Task: estimate the RPBE//rev-vdW-DF2 result for CF3* → CF2* + F* on Rh(211) (remark: not checked against measurements).
Answer: reaction energy relative to isolated adsorbed species, without coadsorbate interactions -0.73 eV

Task: estimate the rev-vdW-DF2 result for Br loss from SiBr2CH3* to give SiBrCH3* and Br* on Si-terminated C49-TiSi2(021) (a axis shortest, b axis longest) (remark: not checked against measurements).
Answer: reaction energy relative to isolated adsorbed species, without coadsorbate interactions -0.65 eV

Q: What does r²SCAN+rVV10//rev-vdW-DF2 give for the reaction CHCHCHCCH* + O* → CHCCHCHC* + OH* on Ru(10-11) (remark: not checked against measurements)?
A: The reaction energy relative to isolated adsorbed species, without coadsorbate interactions is 0.14 eV.

Q: What does rev-vdW-DF2 give for the reaction Mo(N(CH3)2)3(NH)* → Mo(HN(CH3)2)(N(CH3)2)2N* on Mo/N-terminated β-Mo2N(001) (remark: this method puts whole depositions too far uphill)?
A: The reaction energy relative to isolated adsorbed species, without coadsorbate interactions is 0.05 eV.

Task: estimate the rev-vdW-DF2 result for MoCl* + H* → Mo* + HCl* on Mo(110) (remark: this method puts whole depositions too far uphill).
Answer: reaction energy relative to isolated adsorbed species, without coadsorbate interactions 2.19 eV

Q: What does r²SCAN+rVV10//rev-vdW-DF2 give for the reaction CH2CH* → CH2C* + H* on Mo/Si-terminated tetragonal MoSi2(110) (remark: not checked against measurements)?
A: The reaction energy relative to isolated adsorbed species, without coadsorbate interactions is -0.32 eV.

Q: What does RPBE//rev-vdW-DF2 give for the reaction WF6* + Si* → WF5* + SiF* on the W(110) surface (remark: this method puts whole depositions too far uphill; an adsorbed state has a lower form, perhaps behind a barrier)?
A: The reaction energy relative to isolated adsorbed species, without coadsorbate interactions is -2.02 eV.

Q: What does rev-vdW-DF2//r²SCAN+rVV10 give for the reaction O-H* + Ru(tmm)(CO)3 → O-Ru(CO)3(tmm·H)* (Ru(tmm)(CO)3 = tricarbonyl(trimethylenemethane)ruthenium) at a full inhibitor layer of butylphosphonic acid (bound by BuPO3H2 + OH* → PC4H10O3* + H2O; 3.3 per nm²) on amorphous HfO2 surface bearing 6.7 OH groups per nm² (surface cell area 1.19 nm²) (remark: not checked against measurements; one patch of a glass that a learned potential made)?
A: The reaction energy from the separated reactants to the adsorbed products is 0.85 eV.

Task: estimate the optB88-vdW//rev-vdW-DF2 result for Al(CH3)3(a) → Al(CH3)2(a) + CH3(a), NiAl(110), Al/Ni termination (remark: this method puts whole depositions too far uphill).
Answer: reaction energy relative to isolated adsorbed species, without coadsorbate interactions 0.00 eV

Q: What does r²SCAN+rVV10//rev-vdW-DF2 give for the decomposition of adsorbed HCl to Cl and H adatoms over nickel-terminated delta-Ni2Si(100) (lattice constants ordered b < a < c) (remark: not checked against measurements)?
A: The reaction energy relative to isolated adsorbed species, without coadsorbate interactions is -1.16 eV.

Task: estimate the r²SCAN+rVV10//rev-vdW-DF2 result for the surface reaction Si3H8* + I* → SiH3SiH2SiH2* + HI* on the Si-terminated TaSi2(10-12) surface (remark: not checked against measurements; the surface itself rearranges).
Answer: reaction energy relative to isolated adsorbed species, without coadsorbate interactions 0.69 eV

Q: What does r²SCAN+rVV10//rev-vdW-DF2 give for dissociation of adsorbed SiF2I2 into SiFI2* and F* on Si-terminated NiSi2(111) (remark: not checked against measurements)?
A: The reaction energy relative to isolated adsorbed species, without coadsorbate interactions is -0.97 eV.